HSE06 ΔSCF on r2SCAN+rVV10 geometries predicts that a surface Hf atom (bonded to 3 O and 4 F, and to F of the adsorbate; 2.2 Å below the adsorbate-free surface's top heavy atom) beside intact adsorbed hexafluorobutadiene on fluorinated m-HfO₂(-111) at a coverage of 18.3 F atoms nm⁻² (coverage 0.76 per nm²) (remark: its lab check passed, but had no case like this; the surface is metastable, as it has a lower form; its calibration, in a metal, may not carry over; less sure, as electrons probably drifted into a level that the hole pulls down; less sure for a transition metal in a compound) has a Hf 4f7/2 BE (vs. E_vac of the adsorbate-free surface, one-point calibration to experiment) of 25.00 eV.